crystal  space group  functional  net magnetization [μB per atom]
V2ReMn  P4/mmm  DFT-r2SCAN  0.08
Cs8In27Sb19  R3  r²SCAN+rVV10  0.00
BaGa3AlThN6  P1  DFT-r2SCAN  0.00
PbBa2TlO6  #12  r²SCAN+rVV10  0.00